Computed values

1. Ni5Ba10O17 (Immm): r2SCAN centre of the filled O p states -2.23 eV